Formula	Case	Theory	Remark	a_iso(²⁷Al) [MHz]	²⁷Al dipolar hyperfine coupling b (A∥ = a_iso + 2b) [MHz]
w-aluminum nitride	Hf replacing Al, charge 0, spin 1/2, about Cs symmetry, nucleus: Al with 4 N at 1.90 to 1.92 Å, 2.98 Å from the atom with the most spin, mean of 2 alike	DD-PBE0 on HSE06 geometries	the isotropic part lacks core polarization	8.01	7.88